Calculated properties

Sr2ReC2 in Pnma by PBEsol => volume 20.3 Å3/atom
Se6 Si2 Sn1 Zr1 in P312, no. 149 by r2SCAN+rVV10 => volume 26.3 Å3/atom
Ag1 La2 Si3 in P$\bar{6}$m2, no. 187 by LDA => volume 21.4 Å3/atom
Ag1 Cs2 Nb1 Te4 in Fddd, no. 70 by r2SCAN => volume 42.3 Å3/atom
nickel dioxide in C2/m, no. 12 by r2SCAN => volume 8.8 Å3/atom
Al1 Ga1 Li2 Mg2 N4 in P2$_1$, no. 4 by r2SCAN+rVV10 => volume 9.9 Å3/atom
Cu3 O4 Ti1 in P2/m, no. 10 by r2SCAN+U => volume 11.5 Å3/atom
Al3 Hf2 Ir1 in R$\bar{3}$m, no. 166 by r2SCAN => volume 16.6 Å3/atom